With DFT (r2SCAN), we obtain for La3Ni7Ag2 (space group R-3m) a width of the hyperbolic region of 0.00 eV and a mean interband ε″ (800–2500 nm) of 46.
With DFT (r2SCAN), we obtain for MgVRh (space group P4/nmm, No. 129) a width of the hyperbolic region of 0.00 eV and a mean interband ε″ (800–2500 nm) of 50.
Calculations on YSc$_2$Mg (space group P4/mmm, No. 123) with DFT (r2SCAN) yield a width of the hyperbolic region of 0.00 eV and a mean interband ε″ (800–2500 nm) of 33.
Calculations on PdAgAl$_2$ (space group P4/mmm, No. 123) with DFT (r2SCAN) yield a width of the hyperbolic region of 0.00 eV and a mean interband ε″ (800–2500 nm) of 9.9.
With DFT (r2SCAN), we obtain for Ca$_4$Ag$_3$Zn (space group Pmm2, No. 25) a width of the hyperbolic region of 0.00 eV and a mean interband ε″ (800–2500 nm) of 32.
Calculations on Ag$_2$BiTe$_3$ (space group Cmcm, No. 63) with r2SCAN+rVV10 yield a width of the hyperbolic region of 0.00 eV and a mean interband ε″ (800–2500 nm) of 36.
With DFT (r2SCAN), we obtain for Sc$_5$ZrAu$_4$ (space group P4/mmm, No. 123) a width of the hyperbolic region of 0.00 eV and a mean interband ε″ (800–2500 nm) of 32.
Calculations on La$_6$Ni$_2$Al (space group Immm, No. 71) with DFT (r2SCAN) yield a width of the hyperbolic region of 0.00 eV and a mean interband ε″ (800–2500 nm) of 50.
With DFT (r2SCAN), we obtain for SrPtIn (space group P-62m, No. 189) a width of the hyperbolic region of 0.00 eV and a mean interband ε″ (800–2500 nm) of 35.
With DFT (r2SCAN), we obtain for LaPd2Al10 (space group Fmmm) a width of the hyperbolic region of 0.00 eV and a mean interband ε″ (800–2500 nm) of 67.
Calculations on Zr$_2$Se$_2$S (space group C2/c, No. 15) with DFT (r2SCAN) yield a width of the hyperbolic region of 0.29 eV and a mean interband ε″ (800–2500 nm) of 17.
Calculations on Ce2Tc3Cu (space group C2/m) with DFT (r2SCAN) yield a width of the hyperbolic region of 0.00 eV and a mean interband ε″ (800–2500 nm) of 69.
Calculations on Mg$_3$Au$_3$Ga$_8$ (space group Immm, No. 71) with DFT (r2SCAN) yield a width of the hyperbolic region of 0.00 eV and a mean interband ε″ (800–2500 nm) of 54.
With DFT (r2SCAN), we obtain for Y$_3$Pd$_8$In (space group R3m, No. 160) a width of the hyperbolic region of 0.00 eV and a mean interband ε″ (800–2500 nm) of 38.
Calculations on ZrNb$_2$Mo (space group Immm, No. 71) with DFT (r2SCAN) yield a width of the hyperbolic region of 0.00 eV and a mean interband ε″ (800–2500 nm) of 36.
With DFT (r2SCAN), we obtain for Mg$_5$Zr$_3$ (space group P4/mmm, No. 123) a width of the hyperbolic region of 0.00 eV and a mean interband ε″ (800–2500 nm) of 69.
Calculations on La$_5$Ag (space group P4/mmm, No. 123) with DFT (r2SCAN) yield a width of the hyperbolic region of 0.00 eV and a mean interband ε″ (800–2500 nm) of 45.
Calculations on Mg$_5$ZnGa$_6$ (space group Immm, No. 71) with DFT (r2SCAN) yield a width of the hyperbolic region of 0.00 eV and a mean interband ε″ (800–2500 nm) of 35.
Calculations on LaY$_2$Pd$_2$ (space group P4/mbm, No. 127) with DFT (r2SCAN) yield a width of the hyperbolic region of 0.00 eV and a mean interband ε″ (800–2500 nm) of 38.
Calculations on ytterbium oxyselenide (Yb$_2$O$_2$Se) (space group P-3m1, No. 164) with DFT (r2SCAN) yield a width of the hyperbolic region of 0.17 eV and a mean interband ε″ (800–2500 nm) of 3.3.
With DFT (r2SCAN), we obtain for Pt3Ga2Sn (space group P21/m) a width of the hyperbolic region of 0.00 eV and a mean interband ε″ (800–2500 nm) of 37.
Calculations on MgIn$_2$Bi$_2$ (space group Cm, No. 8) with r2SCAN+rVV10 yield a width of the hyperbolic region of 0.00 eV and a mean interband ε″ (800–2500 nm) of 41.
Calculations on Sr$_2$Rh$_3$Ga (space group R-3m, No. 166) with DFT (r2SCAN) yield a width of the hyperbolic region of 0.00 eV and a mean interband ε″ (800–2500 nm) of 35.
With DFT (r2SCAN), we obtain for La2CuZn3 (space group Pmm2) a width of the hyperbolic region of 0.00 eV and a mean interband ε″ (800–2500 nm) of 44.
With DFT (r2SCAN), we obtain for AgAuIn (space group I4mm, No. 107) a width of the hyperbolic region of 0.00 eV and a mean interband ε″ (800–2500 nm) of 33.
Calculations on Mg8IrGa2 (space group C2/m) with DFT (r2SCAN) yield a width of the hyperbolic region of 0.00 eV and a mean interband ε″ (800–2500 nm) of 36.
With DFT (r2SCAN), we obtain for Sr$_2$PdAg$_3$Sn$_4$ (space group P-4m2, No. 115) a width of the hyperbolic region of 0.00 eV and a mean interband ε″ (800–2500 nm) of 29.
Calculations on BaLaPdSe$_3$ (space group Cmcm, No. 63) with r2SCAN+rVV10 yield a width of the hyperbolic region of 0.25 eV and a mean interband ε″ (800–2500 nm) of 4.9.
Calculations on AuZn$_5$Ga$_2$ (space group Cm, No. 8) with DFT (r2SCAN) yield a width of the hyperbolic region of 0.00 eV and a mean interband ε″ (800–2500 nm) of 52.
Calculations on ScMg$_4$Pd$_5$ (space group P4/mmm, No. 123) with DFT (r2SCAN) yield a width of the hyperbolic region of 0.00 eV and a mean interband ε″ (800–2500 nm) of 22.
Calculations on TaV2B6 (space group P6/mmm) with DFT (r2SCAN) yield a width of the hyperbolic region of 0.00 eV and a mean interband ε″ (800–2500 nm) of 46.
Calculations on BaPt$_2$Sb$_2$ (space group P2$_1$/m, No. 11) with DFT (r2SCAN) yield a width of the hyperbolic region of 0.00 eV and a mean interband ε″ (800–2500 nm) of 26.